compound; space group; case; method; remark; result; lab value
ScBN₂; No. 12; +2% uniaxial strain along [100]; rev-vdW-DF2; -; average DOS within approximately ±0.2 eV of the Fermi level 0.136 states/eV per atom; -
C₂HgN₂Se₂; No. 12; at 0.5 GPa; B1WC; -; theoretical Eg (direct) 3.071 eV; -
SrS3; P-421m; -; PBEsol; -; Debye temperature ΘD from the average sound velocity 342.1 K; -
Al₃ZnNi₂Y₃; No. 189; -; SevenNet-0 (machine-learned potential); -; "VRH shear modulus G 22.83 GPa; VRH-averaged elastic modulus E 62.65 GPa; elastic stiffness constant C11 109.8 GPa; elastic stiffness constant C12 64.46 GPa; elastic stiffness constant C13 72.12 GPa; elastic stiffness constant C33 98.31 GPa"; -
Ru₃Ir₃W₂; No. 164; on the lattice of Nb2Ir3Ru3; MACE-MPA-0 (machine-learned potential); -; "elastic stiffness constant C44 151.2 GPa; isotropic Poisson ratio (VRH) 0.269; aggregate compressional wave velocity VP 5.740 km s⁻¹; polycrystalline transverse sound velocity 3.229 km s⁻¹; Debye temperature ΘD from the average sound velocity 433.3 K"; -
ZrICl; No. 1; Cm order; rVV10; -; cell volume per atom 28.9 Å³ per atom; -
MnInAsSe; R3m; -; HSE06; not the ground state; theoretical energy gap 0.97 eV; -
Pd₅VSi; No. 123; -; r2SCAN+D3(BJ)-ATM; -; formation enthalpy -0.50 eV/atom; -
C₄H₈N₂O₂Se; No. 2; -; PET-MAD-S 1.6+D3(BJ) (machine-learned potential); -; cell volume per atom 9.7 Å³ per atom; -
SnSrCu₂Se₄; No. 121; at 2 GPa; HSE06; -; cell volume per atom 24.0 Å³ per atom; -
RuIn2; P4/mmm; -; MACE-MPA-0 (machine-learned potential); -; formation enthalpy -0.09 eV/atom; -
Ni₂FeCa₄C₅; No. 12; -3% biaxial strain in the (001) plane; HSE06; not the ground state; theoretical energy gap 0.00 eV; -
Al₄Nb₂Lu; No. 139; +3% biaxial strain in the (001) plane, other dimensions held; HSE06; -; "average DOS within approximately ±0.2 eV of the Fermi level 0.349 states/eV per atom; total energy per atom referenced to zero strain 29.48 meV/atom; mean biaxial stress (tension positive) 8.063 GPa"; -
cubic CaF₂; -; +3% biaxial strain in the (110) plane; PBEsol; -; "hole effective mass mh* harmonically averaged over directions 1.938 m₀; total energy per atom referenced to zero strain 10.21 meV/atom; mean biaxial stress (tension positive) 3.937 GPa"; -
CoMnCl₃I; No. 1; -; PBEsol+DMFT; not the ground state; theoretical energy gap 4.91 eV; -
Mg₅CdS₅Se; No. 156; -; vdW-DF3-opt2; -; hole effective mass mh* harmonically averaged over directions 0.690 m₀; -
Al₆IrLa; No. 123; -; PBEsol; -; formation enthalpy -0.53 eV/atom; -
KSeO₄; No. 2; -; HSE06; -; theoretical energy gap 5.39 eV; -
AsFBr₂; No. 8; -; r2SCAN+D3(BJ); without LO-TO splitting; highest phonon wavenumber at q = 0 (without LO–TO splitting) 576 1/cm; -
antiperovskite InSc₃N; -; at 4.5 GPa; LAK; -; average DOS within approximately ±0.2 eV of the Fermi level 0.486 states/eV per atom; -
HfCrF₆; No. 139; spins alternating (110) planes; r²SCAN; -; "lattice constant a 5.843 Å; cell length c 8.005 Å; ρ 4.193 g/cm3; mean NN distance 1.988 Å"; -
MnCo7; Fm-3m; -; MEAM (force field); -; "aggregate compressional wave velocity VP 5.862 km s⁻¹; polycrystalline transverse sound velocity 3.032 km s⁻¹; Debye temperature ΘD from the average sound velocity 452.8 K"; -
Pt₃Fe; No. 166; on the lattice of MoPt3; PBEsol; -; "elastic stiffness constant C12 141.9 GPa; elastic stiffness constant C13 126.8 GPa; elastic stiffness constant C33 296.4 GPa; elastic stiffness constant C44 43.35 GPa; maximum local spin moment 3.033 Bohr magnetons; isotropic Poisson ratio (VRH) 0.340"; unstrained Pt3Fe (phase not stated): ordered moment = 3.3 μB (for Fe)
C4H7BrINTe2; Cc; -; r²SCAN; doubtful; me* 2.59 m₀; -
Zn₂Fe₅Cr; No. 139; -; PET-OMat-S (machine-learned potential); -; lowest optical phonon frequency at Γ (imaginary shown as negative) 130.5 1/cm; -
Ge₆SiO₈; No. 216; -; HSE06; -; "ρ 4.046 g/cm3; mean NN distance 1.819 Å; lattice constant a 9.904 Å; mean distance d_avg of the 2 nearest atoms from the Ge site 1.908 Å"; -
CuV₇; No. 139; -; OFR2; -; average DOS within approximately ±0.2 eV of the Fermi level 1.185 states/eV per atom; -
Ca3W2N6; I4/mmm; +1% biaxial strain in the (001) plane; r²SCAN; -; "average DOS within approximately ±0.4 eV of the Fermi level 0.078 states/eV per atom; total energy per atom referenced to zero strain 2.846 meV/atom; mean biaxial stress (tension positive) 3.604 GPa"; -
FeCr₃; No. 223; -; r²SCAN; doubtful; formation enthalpy 0.41 eV/atom; -
cubic Laves phase Fe₂La; -; -; r2SCAN+rVV10; -; formation enthalpy 0.21 eV/atom; -
PtNiMg₄S₈; No. 12; +0.8% uniaxial strain along [100]; HSE06; doubtful: the average over energy may be far from the value at the Fermi level itself, and can even change the other way; average DOS within approximately ±0.4 eV of the Fermi level 0.149 states/eV per atom; -
AlInZn₄O₇; No. 194; -; HSE06@PBE; -; theoretical energy gap 3.10 eV; -